Calculated properties

| Crystal | System | Functional | Distance from S to its farthest first-shell neighbor [angstrom] | Average Poisson strain [%] |
|---|---|---|---|---|
| orthorhombic SiS$_{2}$ | +3.6% uniaxial deformation along [100] | PBE+D3(BJ) | 2.142 | -1.371 |